W-for-Al substitution at the Σ5 (210)[001] symmetric tilt grain boundary in RuAl of CsCl type, substituting for Al 3.6 Å from the boundary plane, one solute atom per 1.19 nm² by r²SCAN (remark: not checked against measurements) -> segregation energy from substitutional solution in the RuAl bulk (negative when the solute is bound) 0.46 eV